(010) Pd2Au3Sn2 surface [C2/m], t_film = 7.0 Å
functional: PBEsol
remark: doubtful
average DOS within approximately ±0.2 eV of the Fermi level: 0.419 states/eV per atom

Nb2VC2 [C2/m], (001) surface, 16.5 Å film
functional: r2SCAN+D3(BJ)-ATM+SOC
average DOS within approximately ±0.2 eV of the Fermi level: 0.532 states/eV per atom

Co2PtAl3, film with its surfaces parallel to the (110) planes, thickness t ≈ 8 Å (ordered-cell indices), Si substitution at the outermost Al sites
functional: r²SCAN
average DOS within approximately ±0.2 eV of the Fermi level: 0.309 states/eV per atom
near-EF spin polarization: 6.63 %
max. atomic spin moment ms: 1.283 Bohr magnetons

RhCo2Pt [I-4m2], (100) surface, 7.4 Å film
functional: r²SCAN
average DOS within approximately ±0.2 eV of the Fermi level: 0.923 states/eV per atom
near-EF spin polarization: -50.44 %
max. atomic spin moment ms: 2.205 Bohr magnetons

Au2GaSn2 [Cmc21], (110) surface, 8.1 Å film
functional: PBEsol
average DOS within approximately ±0.2 eV of the Fermi level: 0.395 states/eV per atom

TaWC2 [P-6m2]
functional: SOGGA
average DOS within approximately ±0.2 eV of the Fermi level: 0.437 states/eV per atom

(010) Ti2V3Si4 surface [P21/c], t_film = 12.8 Å
functional: LDA
average DOS within approximately ±0.2 eV of the Fermi level: 0.680 states/eV per atom

La2Pd6In [P-3m1], (10-11) surface, 15.5 Å film
functional: r²SCAN
average DOS within approximately ±0.2 eV of the Fermi level: 0.303 states/eV per atom

Hf2Ga2Al [Fdd2], (100) surface, 11.6 Å film
functional: BLYP
average DOS within approximately ±0.2 eV of the Fermi level: 0.629 states/eV per atom

Pd8Cu [I4/mmm]
functional: HISS
average DOS within approximately ±0.2 eV of the Fermi level: 0.873 states/eV per atom

MoIr2, film with its surfaces parallel to the (001) planes, ~11 Å slab cut parallel to the {0001} planes of the hexagonal parent structure
functional: PBEsol
average DOS within approximately ±0.2 eV of the Fermi level: 0.895 states/eV per atom

(101) CaAg4Zn2 surface [I4/mmm], t_film = 12.5 Å
functional: BLYP
average DOS within approximately ±0.2 eV of the Fermi level: 0.316 states/eV per atom

(010) MoCr surface [Cmmm], t_film = 6.4 Å
functional: TASK
remark: doubtful
average DOS within approximately ±0.2 eV of the Fermi level: 0.692 states/eV per atom
near-EF spin polarization: -43.32 %
max. atomic spin moment ms: 3.252 Bohr magnetons

Sr4Mg3, film with its surfaces parallel to the (110) planes, ~9 Å thick
functional: LDA
average DOS within approximately ±0.2 eV of the Fermi level: 0.751 states/eV per atom

(11-20) TiZnGa surface [P-6m2], t_film = 8.4 Å
functional: rev-vdW-DF2
average DOS within approximately ±0.2 eV of the Fermi level: 0.721 states/eV per atom

MoNiCu2 [P4mm]
functional: r2SCAN+rVV10
average DOS within approximately ±0.2 eV of the Fermi level: 0.664 states/eV per atom
⟨vF⟩: 3.748 10⁵ m/s